formula & symmetry & system & functional & result \\
\hline
orthorhombic SnIrTi$_{6}$O & Pmn2$_{1}$ & (212) surface & DFT (PBEsol) & specific surface energy 1.92 J/m2 \\
trigonal In$_{7}$NaSb$_{7}$ & P3m1 & - & r2SCAN+rVV10 & D$_{calc}$ 5.47 g/cm3; E$_{compound}$ − E$_{competing}$ phases 12 meV atom⁻¹; cohesion energy 2.84 eV atom⁻¹; DOS at the Fermi level 0.02 per eV per atom \\
tetragonal GaZn$_{3}$S$_{4}$Cl & P-4 & - & r2SCAN+rVV10 & D$_{calc}$ 3.82 g/cm3; E$_{compound}$ − E$_{competing}$ phases 19 meV atom⁻¹; cohesion energy 3.41 eV atom⁻¹ \\
orthorhombic Hf$_{23}$BiO$_{48}$ & Imm2 & - & r2SCAN meta-GGA & D$_{calc}$ 10.45 g/cm3; cohesion energy 7.59 eV atom⁻¹ \\
Ru2AlSi2 & P4/mmm & - & r2SCAN meta-GGA & magnetic moment 0.00 μ_B/atom \\
tetragonal Ir$_{3}$Si & I4/mcm & - & BEEF-vdW & magnetic moment 0.00 μ_B/atom \\
cubic Fe$_{13}$Si$_{3}$ & Pm-3m & - & r2SCAN meta-GGA & magnetic moment 1.95 μ_B/atom \\
tetragonal NiYGe & I4$_{1}$md & (112) surface & RPBE & E$_{ads}$(C) from RPBE 2.07 eV \\
monoclinic ThYLa$_{2}$N$_{4}$ & P2/m & - & r2SCAN meta-GGA & mean atomic volume 17.2 Å3/atom \\
triclinic Nb$_{32}$FeBa$_{3}$O$_{56}$ & P1 & - & r2SCAN meta-GGA & D$_{calc}$ 6.25 g/cm3; cohesion energy 6.79 eV atom⁻¹ \\
orthorhombic TlTe$_{2}$ & Pnnm & - & r2SCAN+rVV10 & formation energy from the elements -0.06 eV atom⁻¹ \\
trigonal MgGeTeO$_{6}$ & P-31c & (0001) surface & r2SCAN+rVV10 & ionization potential (semilocal DFT) 7.16 eV; χ (semilocal DFT) 3.61 eV \\